At the rev-vdW-DF2 level, boron nitride (BN) in P-6m2, No. 187 (remark: not checked against measurements) shows a formation free energy at 200 °C with harmonic phonons, referenced to α-boron and gaseous N2 at 1 bar of -1.080 eV atom⁻¹, a formation free energy at 300 °C with harmonic phonons, referenced to α-boron and gaseous N2 at 1 bar of -1.034 eV atom⁻¹ and a formation free energy at 400 °C with harmonic phonons, referenced to α-boron and gaseous N2 at 1 bar of -0.989 eV atom⁻¹.

At the rev-vdW-DF2 level, Cu9Al4 in P-43m (remark: not checked against measurements) shows a Gibbs free energy of formation at 200 °C (harmonic approximation) of -0.214 eV atom⁻¹, a Gibbs free energy of formation at 300 °C (harmonic approximation) of -0.214 eV atom⁻¹ and a Gibbs free energy of formation at 400 °C (harmonic approximation) of -0.215 eV atom⁻¹.

At the r²SCAN+rVV10//rev-vdW-DF2 level, molybdenum diiodide (MoI2) in Cmce, No. 64 (remark: not checked against measurements) shows a harmonic-phonon reaction free energy for formation from solid Mo and I2 gas (200 °C, 1 bar) of -0.424 eV atom⁻¹, a harmonic-phonon reaction free energy for formation from solid Mo and I2 gas (300 °C, 1 bar) of -0.369 eV atom⁻¹ and a harmonic-phonon reaction free energy for formation from solid Mo and I2 gas (400 °C, 1 bar) of -0.315 eV atom⁻¹.

At the r²SCAN+rVV10//rev-vdW-DF2 level, C15 ScAl2 in Fd-3m, No. 227 (remark: not checked against measurements; counts from a magnetic state of an element, which rev-vdW-DF2 finds nonmagnetic) shows a Gibbs free energy of formation at 200 °C (harmonic approximation) of -0.521 eV atom⁻¹, a Gibbs free energy of formation at 300 °C (harmonic approximation) of -0.516 eV atom⁻¹ and a Gibbs free energy of formation at 400 °C (harmonic approximation) of -0.511 eV atom⁻¹.

At the r²SCAN+rVV10//rev-vdW-DF2 level, Hf2Al3 in Fdd2, No. 43 (remark: not checked against measurements) shows a Gibbs free energy of formation at 200 °C (harmonic approximation) of -0.457 eV atom⁻¹, a Gibbs free energy of formation at 300 °C (harmonic approximation) of -0.452 eV atom⁻¹ and a Gibbs free energy of formation at 400 °C (harmonic approximation) of -0.447 eV atom⁻¹.